PBEsol on HSE06 geometries predicts that the Mg-Mg pair (MgAl–MgAl) in theta-Al<sub>2</sub>O<sub>3</sub> (C2/m) (charge 0, spin 1, on the Al site with 6 O at a mean 1.93 Å and the Al site with 6 O at a mean 1.93 Å, about Ci symmetry, nucleus: O with 2 Al at 1.75 to 1.92 Å and 2 Mg at 2.01 to 2.06 Å, 2.83 Å from the atom with the most spin, mean of 2 alike) has a ¹⁷O Fermi contact term of -0.94 MHz, a ¹⁷O anisotropic hfi parameter (A∥ − a)/2 of -3.62 MHz, a quadrupolar coupling constant χ of oxygen-17 of -1.86 MHz and a site spin magnetisation (Voronoi-cell integration) of 0.046 electrons. DFT-HSE06 gives a Li dopant on a Zn site (LiZn) in MgZnSe<sub>2</sub> (P-4m2) (chemically ordered alloy, elemental reservoirs (Δμ<sub>i</sub> = 0 for all species)) (remark: a lower state may be missing; not checked against measurements) a midgap formation energy of -0.13 eV, a favoured charge state with the Fermi energy at the middle of the band gap of -1 e and an E<sub>f</sub>(q = -1, E<sub>F</sub> = E<sub>VBM</sub>) of 1.34 eV.